First-principles data

According to DFT (r2SCAN), MoMnN2 [Pbcm, No. 57] has a mean Bader charge on manganese atoms of 1.33 e, a mean Bader charge on molybdenum atoms of 1.65 e and a mean Bader charge on nitrogen atoms of -1.49 e.
At the DFT (r2SCAN) level, Al4Fe3 [I4/mmm, No. 139] shows a volume of 12.7 Å³ per atom.
At the r2SCAN+U shifted to the HSE06 gap level, PtCoF6 [R-3, No. 148] shows a refractive index n (λ → ∞) of 1.80, a high-frequency dielectric constant of 3.26, a n at 589 nm of 1.86, a birefringence Δn at long wavelengths of 0.033, an optical anisotropy Δn (589 nm) of 0.046 and an Abbe no. of 17.
According to DFT (r2SCAN), Os2KRbO8 [I-4m2, No. 119] has an electron density-of-states effective mass of 9.9 m₀, an effective DOS N_c (T = 300 K) of 7.9e+20 cm^-3, an energy distance to the next-lowest conduction band with the same spin orientation of 0.09 eV, an opposite-spin CB edge relative to the overall CB minimum of 0.25 eV, a hole effective mass m_p* of 9.2 m₀ and a hole density-of-states effective mass of 4.9 m₀.
At the hybrid DFT (HSE06) level, Ti3SCl7 [P3, No. 143] shows a max. abs. magnetic moment per Ti atom (within atomic spheres) of 0.81 μB.
At the DFT (r2SCAN) level, Zn2Pt3Ac [P6/mmm, No. 191] shows a calculated electronic band gap of 0.00 eV.
According to DFT (r2SCAN), Pt2La [P6/mmm, No. 191] has an abs. cross section per particle volume (small sphere in water, 400–700 nm) of 8.3 μm²/μm³ and an abs. cross section per particle volume (small sphere in water, 700–1350 nm) of 3.8 μm²/μm³.
According to r2SCAN+rVV10, BiPd5Se2 [I4/mmm, No. 139] has a V_zz(Bi) of 8.17 ×10²¹ V/m², an asymmetry parameter η of the Bi EFG tensor of 0.00, a size of the Bi NMR quadrupolar coupling C_Q of 83.3 MHz, a highest zero-field quadrupole resonance frequency of the Bi nuclei of 13.9 MHz, a V_zz(Se) of 5.14 ×10²¹ V/m² and an asymmetry parameter η of the Se EFG tensor of 0.00.
According to r2SCAN+U+rVV10, RbTl2CuCl5 [I422] has a mean Bader charge on rubidium atoms of 0.88 e, a mean Bader charge on thallium atoms of 0.76 e, a mean Bader charge on copper atoms of 0.94 e and a mean Bader charge on chlorine atoms of -0.67 e.
According to DFT (r2SCAN), AuGaSi [C2/m] has a ΔH_f of -0.02 eV/atom.
At the r2SCAN+rVV10 level, NdSmGeBr2 [P3m1] shows a ΔH_f of -1.69 eV/atom.
At the DFT (r2SCAN) level, RuMnSi [Pnma, No. 62] shows a logarithmic volume derivative of the magnetic moment of 0.71 and an inverse volume compressibility of 149 GPa.
At the DFT (r2SCAN) level, Np2MnCuO8 [Cmmm, No. 65] shows a magnetic moment of 0.50 μB per atom.
According to DFT (r2SCAN), Fr3Na2F5 [I4/mmm] has an energy separation between the two highest valence bands of 0.00 eV.
At the hybrid DFT (HSE06) level, Ag3BO3 [R32, No. 155] shows a calculated electronic band gap of 0.00 eV.
At the hybrid DFT (HSE06) level, KTcCl5 [P-1] shows a calculated E_g^dir of 2.33 eV.
At the DFT (r2SCAN) level, Gd2Cu2In [P4/mbm] shows a V_zz(Gd) of 5.67 ×10²¹ V/m², an asymmetry parameter η of the Gd EFG tensor of 0.75, a size of the Gd NMR quadrupolar coupling C_Q of 174 MHz, a highest zero-field quadrupole resonance frequency of the Gd nuclei of 94.9 MHz, a V_zz(Cu) of 4.45 ×10²¹ V/m² and an asymmetry parameter η of the Cu EFG tensor of 0.55.
According to r2SCAN+rVV10, Sn3Te2Se [P-3m1, No. 164] has a d_NN(Sn–Se) of 3.02 Å and a d_NN(Sn–Te) of 3.15 Å.
At the r2SCAN+rVV10 level, RuTlK2Cl6 [P-1, No. 2] shows a V_zz(K) of 0.68 ×10²¹ V/m², an asymmetry parameter η of the K EFG tensor of 0.52, a size of the K NMR quadrupolar coupling C_Q of 0.996 MHz, a highest zero-field quadrupole resonance frequency of the K nuclei of 0.520 MHz, a V_zz(Tl) of 6.42 ×10²¹ V/m² and an asymmetry parameter η of the Tl EFG tensor of 0.82.
At the DFT (r2SCAN) level, AlGa3Cu2 [P-4m2, No. 115] shows an average interband dielectric loss factor ε″ over the 800–2500 nm band of 25.
According to DFT (r2SCAN), GaAuPd2 [P4/mmm, No. 123] has a volume of 15.2 Å³ per atom.
At the DFT (r2SCAN) level, Hg6TiP4Cl7 [Pa-3] shows a ΔH_f of -0.81 eV/atom.
At the DFT (r2SCAN) level, AuSbF6 [P-1, No. 2] shows a volume of 16.4 Å³ per atom.
At the r2SCAN+rVV10 level, SrTeSe2 [Pmn2_1, No. 31] shows a 11 component of the elastic stiffness tensor in Voigt notation of 58.3 GPa, a 12 component of the elastic stiffness tensor in Voigt notation of 15.6 GPa, a 13 component of the elastic stiffness tensor in Voigt notation of 30.9 GPa, a 22 component of the elastic stiffness tensor in Voigt notation of 36.5 GPa, a 23 component of the elastic stiffness tensor in Voigt notation of 19.6 GPa and a 33 component of the elastic stiffness tensor in Voigt notation of 39.4 GPa.
At the r2SCAN+U level, Cs2CaPu3O12 [P-1] shows an O 2p PDOS per atom integrated over occupied states of 4.5 and a VBM-referenced center of mass of the occupied O 2p partial DOS of -2.65 eV.
According to r2SCAN+rVV10, Zr3Te4 [C2/m] has a real permittivity ε′ at 633 nm of 6.9 and an imaginary dielectric function ε_2(633 nm) of 7.0.
At the r2SCAN+rVV10 level, Bi2AuSe [R-3m, No. 166] shows an ε_2^inter(3 eV) of 8.9 and an ε_2^inter(5 eV) of 3.4.
At the DFT (r2SCAN) level, ZrSc2P [Cmcm, No. 63] shows a d_NN(Sc–P) of 2.70 Å and a d_NN(Zr–P) of 2.74 Å.
According to DFT (r2SCAN), ZrCu2TeSe2 [C2/m, No. 12] has a 11 component of the elastic stiffness tensor in Voigt notation of 107 GPa, a 12 component of the elastic stiffness tensor in Voigt notation of 33.3 GPa, a 13 component of the elastic stiffness tensor in Voigt notation of 33.6 GPa, a 22 component of the elastic stiffness tensor in Voigt notation of 111 GPa, a 23 component of the elastic stiffness tensor in Voigt notation of 35.6 GPa and a 33 component of the elastic stiffness tensor in Voigt notation of 85.0 GPa.
At the DFT (r2SCAN) level, BaPuAu2Sn2 [P-3m1] shows a ΔH_f of -0.75 eV/atom.
According to DFT (r2SCAN), InCu2S3 [Cc, No. 9] has a d_NN(Cu–S) of 2.26 Å and a d_NN(In–S) of 2.46 Å.
At the DFT (r2SCAN) level, SnRu4Sc5 [P4/mmm, No. 123] shows a Fermi-level DOS including spin-orbit effects of 0.45 per eV per atom.